Compound, Method, In-H bond length to the leaving ligand in the reactant [Å], Total bond order to the leaving ligand (Wiberg-Mayer analysis), Relaxed force constant of the breaking bond [N/m], QTAIM charge of the leaving ligand in the reactant [e], ΔE_elec for dissociation into unrelaxed fragments [kJ mol⁻¹]
gas-phase reaction InH2F → InHF + H, PBE0-D3(BJ), 1.704, 0.92, 204, -0.31, 294
gas-phase reaction InH2(OEt) → InH(OEt) + H, PBE0-D3(BJ), 1.715, 0.91, 193, -0.34, 295
the gas-phase reaction InH2Et → InHEt + H, PBE0-D3(BJ), 1.735, 0.92, 180, -0.38, 299
gas-phase reaction InHEt2 → InEt2 + H, PBE0-D3(BJ), 1.742, 0.91, 174, -0.39, 296
the gas-phase reaction InH2Me → InHMe + H, PBE0-D3(BJ), 1.732, 0.92, 183, -0.38, 301
gas-phase reaction InH2(NEt2) → InH(NEt2) + H, PBE0-D3(BJ), 1.719, 0.93, 191, -0.36, 305